Calculated properties

According to DD-r2SCAN, Na on Hf's site in monoclinic HfO2 (P21/c) (net spin 2 μB at charge +1 and 1 μB at charge 0) (remark: the same atoms are lower as another defect; one vibration describes it poorly; the host also self-traps holes; from an extrapolated curve; such barriers missed their lab check, and real ones can be far lower) has a classical thermal barrier for hole capture from the 1D configuration-coordinate model, starting charge state 0 of 0.02 eV and an E_b (Marcus), hole capture, q = 0 of 0.03 eV.